{"compound": "a-Si3N4 surface model with 4.3 NH2 sites and 4.3 NH sites per nm²", "system": "etch step (*N)2SiF2 + HF(g) → (*N)SiF3 + *NH (HF breaking the Si-N back bond, with a neighbouring group of the surface as the proton's relay; once the site has reacted with 1 HF), Si site with initial bond lengths Si-F 1.59, 1.61 Å and Si-N 1.73, 1.75 Å, breaking the 1.73 Å bond, 1.16 nm² cell", "method": "rev-vdW-DF2//r2SCAN+rVV10", "remark": "not checked against measurements; one patch of a glass that a learned potential made; one site of one small amorphous model; other bonds change too; the surface is metastable, as it has a lower form", "reaction energy E_rxn of product formation at the best site located, referenced to infinitely separated reactants [eV]": -1.27}
{"compound": "initially bare Cu(111), then modified (added O: 1.5 per nm²)", "system": "recoil ejection of CuO from the surface, kick along the outward normal to the group CuO as a whole with ligands that it shared with its neighbours, which has 9 Cu-Cu and 2 O-Cu bonds to the surface and whose Cu lies 1.09 Å below the highest atom, 0.66 nm² cell at 0 K", "method": "r2SCAN molecular dynamics", "remark": "not checked against measurements", "estimated asymptotic outward kinetic energy of CuO for an initial recoil energy of 7.744 eV [eV]": 0.07, "estimated asymptotic outward kinetic energy of CuO for an initial recoil energy of 8.047 eV [eV]": 0.37, "estimated asymptotic outward kinetic energy of CuO for an initial recoil energy of 8.69 eV [eV]": 0.81, "estimated asymptotic outward kinetic energy of CuO for an initial recoil energy of 9.168 eV [eV]": 0.55}